compound & space group & functional & calculated band gap [eV] \\
\hline
triclinic In$_7$WSe$_{20}$ & P1, no. 1 & HSE06 & 1.08 \\